mBJ gives HfSn3O8 [P-4m2] a theoretical lowest direct band-gap energy E_dir of 2.819 eV.
PET-MAD-S 1.6 (machine-learned potential) gives GaAl2AsSb2 [P3m1] ((11-20) biaxial strain, ε_∥ = +2%, ε_⊥ = 0) a strain energy E_s of 8.620 meV/atom and an average in-plane stress (σ_xx + σ_yy)/2 (tensile > 0) of 2.486 GPa.